Computed values

r2SCAN predicts that chlorine incorporated on the iodine sublattice (Cl_I) (site 1 of 2) in a sheet of ZrI2 (1/24 substitution) has a substitution energy of -0.95 eV.
PBEsol predicts that strontium incorporated on the potassium sublattice (Sr_K) in elpasolite K2LiAlH6 (1/8 substitution) (remark: doubtful) has a substitution energy of 0.03 eV.
r2SCAN predicts that sulfur incorporated on the phosphorus sublattice (S_P) in AcZnPO (P4/nmm, no. 129) (1/8 substitution) (remark: doubtful) has a substitution energy of -0.38 eV.
r2SCAN gives palladium incorporated on the gold sublattice (Pd_Au) (site 2 of 3) in La2Au4Ga3Al (C222, no. 21) (1/12 substitution) (remark: doubtful: it includes the strain energy of another functional's geometry) a substitution energy of -0.28 eV.
PBEsol predicts that phosphorus incorporated on the nitrogen sublattice (P_N) (site 2 of 6) in ScGaAl4N6 (P3m1, no. 156) (1/24 substitution) has a substitution energy of 4.11 eV.
GAM gives lead incorporated on the ruthenium sublattice (Pb_Ru) in Ru2Al3 (I4/mmm, no. 139) (1/18 substitution) (remark: doubtful: it includes the strain energy of another functional's geometry) a substitution energy of 3.88 eV.
PET-OMat-S (machine-learned potential) gives antimony incorporated on the cadmium sublattice (Sb_Cd) in Cs2MgCdP2 (P-4m2, no. 115) (1/8 substitution) a substitution energy of 1.41 eV.
PBEsol gives scandium incorporated on the hafnium sublattice (Sc_Hf) in Sr2HfSnO6 (P2_1/c, no. 14) (1/4 substitution) a substitution energy of 2.79 eV.
PET-MAD-S 1.6 (machine-learned potential) gives gallium incorporated on the indium sublattice (Ga_In) in Au6In (P4/mmm, no. 123) (1/4 substitution) a substitution energy of 0.24 eV.
r2SCAN gives cadmium incorporated on the zinc sublattice (Cd_Zn) in Sr3ZnPtO6 (R-3c, no. 167) (1/4 substitution) a substitution energy of 0.52 eV.
r2SCAN+D3(BJ) predicts that gallium incorporated on the platinum sublattice (Ga_Pt) in TiPtS4 (P-3m1, no. 164) (1/6 substitution) has a substitution energy of -0.11 eV.
PBEsol predicts that substitutional Na on the Co site in TaCo₂ intermetallic (Fd3̄m) (1 in 16) has a substitution energy of 4.39 eV.